First-principles data

r2SCAN+rVV10 gives Mg3SnBr8 [R-3m] an average Bader charge of Mg of 1.71 e, an average Bader charge of Sn of 1.17 e and an average Bader charge of Br of -0.79 e.